Simulation summary

HSE predicts that Ni on Si's site in 3C-SiC (space group F-43m) (3C polytype, charge +1, spin 1/2, about C3v symmetry, nucleus: C with 3 Si at 1.88 Å and 1 Ni at 1.93 Å, 1.93 Å from the atom with the most spin) has an isotropic ¹³C hyperfine coupling a of 66.3 MHz, an axial ¹³C hyperfine coupling b (A∥ = a + 2b) of 28.0 MHz, a net spin on the atom (in its Voronoi cell) of 0.279 electrons, a net s spin on the atom (in its PAW sphere) of 0.014 electrons and a net p spin on the atom (in its PAW sphere) of 0.146 electrons.

DD-PBE0 on HSE06 geometries predicts that a N_C-V_C pair in diamond (carbon) (charge 0, spin 1/2, about Cs symmetry, nucleus: C with 4 C at 1.53 to 1.55 Å, 4.41 Å from the atom with the most spin) (remark: may be spin-contaminated) has an isotropic ¹³C hyperfine coupling a of -24.3 MHz, an axial ¹³C hyperfine coupling b (A∥ = a + 2b) of -3.85 MHz and a net spin on the atom (in its Voronoi cell) of -0.031 electrons.